Calculated properties

crystal; space group; functional; remark; ΔE_mix vs. R3 LaScTi2O6 and R3 LaScRu2O6 [meV per atom]
LaScTiRuO6; R3; MACE-MPA-0 (machine-learned potential); doubtful: the cell and its end members may not have kept one structure; -57.06